| Formula | Space group | Theory | Calculated band gap [eV] |
|---|---|---|---|
| monoclinic BiIn$_{2}$KO$_{6}$ | C2/m | DFT-HSE06 | 3.09 |